Calculations on P_i in the a-Ni$_{0.50}$Si$_{0.50}$ layer of a contact to Si (site 2, coordination 1 Ni + 6 Si, sample 3) with r²SCAN (VASP, relaxed) yield a segregation energy with respect to a bulk site of -0.24 eV, an electron barrier height shift of -0.244 eV and an excess volume introduced by the dopant of 11.4 Å3.
With BEEF-vdW (VASP), we obtain for oxygen adsorbed on Rh(111) after dosing 10 L O$_{2}$ at 450 K a differential E$_{ads}$(O) at final coverage of -1.22 eV and a mean adsorption energy of oxygen of -1.62 eV.
Calculations on Al substituting for Si in plane 4 (site 3, 4 Si neighbors) at the a-Ti$_{0.50}$Si$_{0.50}$/Si interface, wide sample 3 with r²SCAN (VASP, relaxed) yield a segregation energy with respect to a bulk site of -0.88 eV, an electron barrier height shift of 0.246 eV and an excess volume introduced by the dopant of 1.64 Å3.
Calculations on the Ge jump along O–Si⁴⁺–O in amorphous SiO$_{2}$ model E strained by +1.5% (around 32, Si–O–Si bond angles of 120° and 133°) with HSE06 hybrid DFT yield a net energy change on hopping of 0.340 eV.
With r2SCAN meta-GGA, we obtain for the C-doped Cu Σ3(111) grain boundary (interstitial site 1, 2-fold supercell) an excess volume ΔV/A of 0.538 Å and a grain boundary specific resistivity of 0.617 fΩ m².
With HSE06 + SOC, we obtain for Se in a void of the film (site 1, with 1 Ti, 4 Ge and 4 Si as neighbours) at a contact of amorphous Ti0.50(Si,Ge)0.50 on Si0.5Ge0.5, sample 3 a segregation energy with respect to a bulk site of -1.83 eV and an electron barrier height shift of 0.015 eV.
With HSE06 hybrid DFT, we obtain for Se migration along Ge-Si²⁺-O with Ge substituting for Si⁰ at the Si(001)/SiO$_{2}$ interface under -1.5% strain (model B, entry 21, Si-Si bond length 2.35 Å, Si-O-Si angle 142°) a net energy change on hopping of 2.53 eV and a migration energy barrier of 3.52 eV.
With HSE06 (VASP, on a learned potential's structure, mesh: 2), we obtain for B migration along Si²⁺–O–Si²⁺ at the Si(001)/SiO$_{2}$ interface under -1.2% strain (model A, across site 23, Si–O–Si angle 148°) a net energy change on hopping of -0.750 eV.